C_i near the SiO$_{2}$/4H-SiC interface, polar (0001) and (000-1) faces, 4.2 Å into the 4H-SiC from interface 1, the Si face, (0001), of 4H-SiC against SiO$_{2}$, bonded to 1 C + 2 Si at charge +2, bonded to 1 C + 3 Si at charge -2 by HSE06 hybrid DFT (remark: one site in one model; a lower state of another sort isn't counted; this method missed its lab check) => ε$_{vert}$(+2 → +1) − E$_{VBM}$ of 4H-SiC 1.25 eV, structural relaxation energy after vertical charging, q = +2 to q = +1 0.51 eV, ε$_{vert}$(+1 → +2) − E$_{VBM}$ of 4H-SiC 0.25 eV, structural relaxation energy after vertical charging, q = +1 to q = +2 0.48 eV, mass-weighted distortion ΔQ (+2/+1) 0.9 amu^½ Å